The band of the rock of CH3 bonded to Si (the 3rd highest in wavenumber of 3 such; one mode per cell) at the reacting site after the step SiMe3(NMe2) → SiMe3* + NMe2* on bare AlN(10-10) (lateral cell size 0.9 nm²) was studied in rev-vdW-DF2 (remark: not checked against measurements; the product may have lower forms), where its IIR per cell (E ⊥ surface) equals 19 km/mol.

Within HSE06 on r2SCAN geometries, an O atom (bonded to 3 In and 1 Ga; to 2 In and 1 Ga without the defect; 2.58 Å from the defect) at an O vacancy holding one H (charge +1; as H on metal; the missing O was bonded to 2 Ga and 1 Zn; nearest metals Ga at 1.8 Å, Ga at 2.0 Å, Zn at 2.7 Å, Zn at 2.9 Å and Zn at 3.2 Å) in amorphous InGaZnO4 (cooled at 3 K/ps) (remark: such values missed their lab check; a learned potential made the glass) is found to have an oxygen-17 quadrupolar coupling C_Q of 3.48 MHz.

Within RPBE on rescaled r2SCAN geometries, an unsupported (100) film with a thickness of 1.42 nm, made of cubic molybdenum (Mo) [Im-3m] (d = 9 ML, current parallel to [001], T = 300 K) (remark: not checked against measurements) is found to have a width-normalized ballistic conductance at ΔEF = -0.2 eV of 15.4 G₀/nm, a width-normalized ballistic conductance at ΔEF = -0.1 eV of 15.9 G₀/nm, a width-normalized ballistic conductance at ΔEF = +0.1 eV of 18.1 G₀/nm and a width-normalized ballistic conductance at ΔEF = +0.2 eV of 17.3 G₀/nm.

Within HISS, a Si vacancy close to the interface of a Si0.5Ge0.5 epilayer pseudomorphically strained to Si(001) (2.0 Å deep on the Si side of interface 1, 4 Si bonds at the site) (remark: one site in one model; a nearby site is lower; a lower state of another sort isn't counted; the same calculation in HSE06 missed its lab check) is found to have an ε(0/-2) − E_VBM, Si0.5Ge0.5 of 0.44 eV.

Within RPBE//rev-vdW-DF2, Ti(CH3CH(CH3)OH)(CH3CH(CH3)O)(NH2) adsorbed on N/Ti-terminated TiN(100) (remark: the same calculation in rev-vdW-DF2 missed its lab check) is found to have an energy of formation from Ti(s), CH4(g), H2O(g), NH3(g) and H2(g) of 3.79 eV.

Within ωB97X-D3(BJ), gaseous Ir(CNMe)⁺ (triplet, cation of: (methyl isocyanide)iridium) is found to have a Hirshfeld atomic charge of Ir of 0.62 e, a Hirshfeld charge on the methyl isocyanide ligand of 0.38 e, a Hirshfeld Nα − Nβ for the Ir atom of 1.97 and a Hirshfeld spin population on the methyl isocyanide ligand of 0.03.

Within HSE06 hybrid DFT, lithium- and silicon-codoped wurtzite GaN, with 12.5% and 25% of cation sites occupied, respectively (cell and ions relaxed to zero stress, single Ga30Si12Li6N48 SQS cell) (remark: not checked against measurements) is found to have a longitudinal sound velocity v33^D of 8.62 km s⁻¹.

The reaction Al* + 3 F* + HBr(g) → AlF2Br(g) + HF(g) at the added Al atom (originally bonded to 5 F) on alpha-AlF3 (01-12) slab with one surplus AlF3 formula unit on the surface (lateral cell area of 1.92 nm²) was studied in r2SCAN+rVV10 (remark: this method missed its lab check on which materials etch), where its overall reaction energy, normalized per atom removed equals 3.73 eV.

the Σ9 (221)[1-10] symmetric tilt grain boundary in bcc Nb was studied in r2SCAN meta-GGA (remark: this method missed its lab check), where its γGB equals 1.252 J/m^2 and its excess volume per unit area equals 0.09 Å.

rs-AlN with 41.7 cation% Sc (cell and ions relaxed to zero stress, single Al28Sc20N48 SQS cell) was studied in r2SCAN+rVV10 (remark: this method missed its lab check), where its energy relative to the wurtzite-type (B4) structure equals -23.7 meV per formula unit.

wurtzite Al0.67Sc0.33N with Zn on 4.17% of the cation sites and Hf on 4.17% of the cation sites (stress-free, one quasi-random Al28Sc16Hf2Zn2N48 cell) was studied in r2SCAN+rVV10, where its volume per cation equals 23.47 Å3, its ratio of the c to the a lattice parameter equals 1.519 and its average internal parameter u equals 0.3972.

Within r2SCAN + defect scattering theory, the Ta self-interstitial in tetragonal tantalum trialuminide (Al3Ta) [I4/mmm] (Al3Ti-type structure) (remark: not checked against measurements; only the initial slope, as a whole at.% may add far less; may not be converged with the cell's size; a host atom left its site as it relaxed; spin-orbit coupling would change it) is found to have an orientationally averaged specific residual resistivity (dilute limit) of 183 μΩ cm per at.%, a specific residual resistivity along the a axis (dilute limit) of 204 μΩ cm per at.% and a residual resistivity increase per at.% of defects along [001], dilute limit of 143 μΩ cm per at.%.

wurtzite Al0.83Sc0.17N doped with 2.08% La on the cation sites (cell and ions relaxed to zero stress, single Al39Sc8LaN48 SQS cell) was studied in DFT (PBEsol), where its ε⊥(0) relative to c at fixed strain equals 9.62 and its c-axis static dielectric constant, strain-clamped equals 12.10.

Si-site C in orthorhombic hafnium disilicide (HfSi2) [Cmcm] (4c Si position, closest atom Si at 2.39 Å) was studied in LAK + defect scattering theory (remark: not checked against measurements), where its orientationally averaged specific residual resistivity (dilute limit) equals 9.34 μΩ cm per at.%.

Tricarbonyl(trimethylenemethane)ruthenium adsorbed on a full inhibitor layer of bis(dimethylamino)dimethylsilane (bound by SiMe2(NMe2)2 → SiC6H17N2* + ½ H2; 1.2 per nm²), less one molecule per cell, on bare Pt(111) (1.67 nm² cell) was studied in transition-state theory on optB88-vdW//r2SCAN+rVV10 (remark: not checked against measurements; with estimated vibrations), where its kB T² d ln k_des/dT for molecular desorption at 250 °C equals 3.42 eV, its lg(k_des/s⁻¹), molecular desorption, T = 150 °C equals -21.8, its lg(k_des/s⁻¹), molecular desorption, T = 250 °C equals -14.0 and its lg(k_des/s⁻¹), molecular desorption, T = 350 °C equals -8.8.

a near-interface Si dangling bond with three Si neighbours in Al:HfO2/SiO2/Si(001) (0.7 Å below the upper SiO2/Si(001) interface (interface 1), in the Si) was studied in HSE06 hybrid DFT (remark: one site in one model), where its spin-only total magnetic moment of the supercell, charge state 0 equals 1 μB, its distance from the Si atom to its nearest bonded neighbour, Si, charge state 0 equals 2.321 Å, its IAO charge on the silicon atom (q = 0) equals -0.04 e and its peak single-atom spin from Hirshfeld population analysis, on Si, in the 0 charge state equals 0.56 μB.

A Ga atom (bonded to 4 O; 3.91 Å from the defect) at an O vacancy (charge +2; the missing O was bonded to 2 Ga and 2 Zn; nearest metals Ga at 2.1 Å, Zn at 2.4 Å, Zn at 2.8 Å, Ga at 3.0 Å and Zn at 3.4 Å) in non-crystalline Ga-Zn oxide of metal composition Ga:Zn = 1:2 was studied in HSE06 on r2SCAN geometries (remark: such values missed their lab check; a learned potential made the glass; includes a lasting rearrangement of the glass), where its ⁷¹Ga quadrupolar coupling constant C_Q equals 24.5 MHz.

Within rev-vdW-DF2, the reaction C2H2* → CHC* + H* on Ru(10-15) is found to have a r(C···H) of the scissile bond in the transition structure of 1.55 Å, an imaginary frequency of the transition state (magnitude, rigid slab) of 780 cm⁻¹, a q_Bader(ads) at the TS of -0.75 e and an E_ZPE(TS) − E_ZPE(IS) of -0.10 eV.

H⁻ formation from gas-phase LiH by electron attachment with loss of atomic Li was studied in PBE0-D3(BJ)//ωB97X-D3(BJ) (remark: not checked against measurements), where its thermochemical threshold Eth(0 K) equals 1.58 eV.

Cs on free-standing 1L h-BN with an H-passivated single-ring hexavacancy, one H on each of its 6 edge atoms (at the saddle point for penetration through the sheet) was studied in r2SCAN+rVV10, where its d_min(Cs–N) equals 3.03 Å and its energy cost of deforming the sheet equals 2.15 eV.

gaseous tBu (name: tert-butyl radical) was studied in ωB97M-V//ωB97X-D3(BJ) (remark: the ion is at best metastable), where its C 2p character of the added electron's orbital in the geometry-optimised anion equals 62 %, its H 1s character of the added electron's orbital in the geometry-optimised anion equals 22 %, its C 2s character of the added electron's orbital in the geometry-optimised anion equals 8 %, its added-electron orbital character not attributable to occupied free-atom shells (geometry-optimized anion) equals 8 % and its √⟨r²⟩ of the excess-electron orbital at the anion's equilibrium structure equals 1.9 Å.

An O atom (bonded to 3 In and 2 Zn at 2.04 to 2.56 Å) in non-crystalline In-Zn oxide of metal composition In:Zn = 1:3 (defect-free, melt-quenched sample 4) was studied in LAK on r2SCAN geometries (remark: such values missed their lab check; a learned potential made the glass), where its oxygen-17 quadrupolar coupling C_Q equals 1.00 MHz.

The Sb solute–vacancy exchange jump into a neighboring Al site of cubic aluminum (Al) [Fm-3m] (jump vector (0, 0.5, 0.5) in fractional coordinates, jump length 2.83 Å) was studied in RPBE + a wind-force scattering model (remark: the same calculation in r2SCAN missed its lab check), where its electron-wind coefficient K = Z*_wind ρ for current along the jump (negative for a push along the electron flow) equals -317 μΩ cm.

Within r2SCAN+rVV10, the etch step (*Ge)(*GeH)2GeF + HF(g) + NH3(g) → (*Ge)(*GeH)GeF2 + *GeH2 + NH3(g) (HF breaking the Ge-Ge chain bond, with NH3 as the proton's relay) on Ge(110), with one H on each top Ge atom (1.36 nm² cell) is found to have a lower bound on the imaginary frequency of the transition state of 582 cm⁻¹.